Computed values

C8H6N2O2Se4 (P-1) by r²SCAN+D3(BJ)-ATM => formation energy -0.10 eV/atom